First-principles data

Task: estimate the PBE result for Ga6Al2NAs7 [#156] (remark: doubtful: it includes the strain energy of another functional's geometry).
Answer: formation energy -0.29 eV/atom

Task: estimate the PBEsol result for ScBSb2 [#156].
Answer: formation energy 0.18 eV/atom

Task: estimate the PBEsol result for Co7Ni [Pmm2].
Answer: formation energy -0.01 eV/atom

Task: estimate the r2SCAN result for ZnSiN2 [P-6m2] (remark: doubtful: it includes the strain energy of another functional's geometry).
Answer: formation energy 0.35 eV/atom

Task: estimate the SevenNet-0+D3(BJ) (machine-learned potential) result for ordered BeZn0.5Cd1.5Se3 [#1].
Answer: formation energy -0.62 eV/atom

Task: estimate the vdW-DF-C09 result for gamma′-Ni4N.
Answer: formation energy -0.04 eV/atom

Task: estimate the PBEsol result for TaNb2C3 [Immm].
Answer: formation energy -0.66 eV/atom

Task: estimate the PBE result for ordered Cd0.5Zn0.5S0.125Te0.875 [#8].
Answer: formation energy -0.46 eV/atom